Calculations on VNi4Pt6Au3 (P4/mmm) with r²SCAN yield a formation energy of -0.2 eV/atom.